Simulation summary

crystal  space group  case  theory  remark  result
HgCd2F6  Immm  (051) surface  r²SCAN+rVV10  -  surface energy per unit area 0.7 J/m2
chalcopyrite BeSiAs$_{2}$  -  -  r2SCAN  -  density 4.09 g/cm³; energy relative to the most stable decomposition products -116 meV per atom; cohesive energy (E$_{coh}$) 3.84 eV/atom
Zr$_{3}$As  Cmcm  (113) facet  r2SCAN  -  WF 3.5 eV
Li$_{2}$InBS$_{4}$  Pc  -  a calculation of effective masses (r²SCAN on HSE06's structure, without spin-orbit coupling)  -  splitting between the top two valence bands at the VBM 0.11 eV
SrLaMnAlO6  P63/mmc  -  HSE06  -  calculated VBM–CBM gap 3.5 eV
Na$_{3}$Ti$_{14}$N$_{18}$  C2/m  -  r2SCAN  -  ΔE$_{f}$ -1.6 eV/atom
AgAu$_{3}$Bi$_{2}$  R$\bar{3}$m  (0001) facet  r²SCAN+rVV10  -  surface energy per unit area 0.9 J/m2
GdSiBO5  P21/c  ion: Li, by: interstitial, directions: 1  a search for hops corrected in HSE06 (with a learned potential, which alone relaxed some or all structures)  -  HSE06 migration barrier of interstitial Li along the lowest-energy path 2.78 eV
NdMoN$_{3}$  R$\bar{3}$c  -  r2SCAN  4f moments left out  magnetic moment 0.0 Bohr magnetons per atom
Zn$_{3}$Rh$_{2}$GeO$_{8}$  C2/m  -  HSE06  -  calculated E$_{g}$^dir 2.79 eV; calculated band gap with SOC 2.81 eV
Ba$_{6}$ZrO$_{8}$  Fm$\bar{3}$m  -  r2SCAN  -  magnetic moment 0.0 Bohr magnetons per atom
Ca$_{9}$In$_{2}$O$_{12}$  P1  -  r2SCAN  -  G 65 GPa; Young's modulus E 158 GPa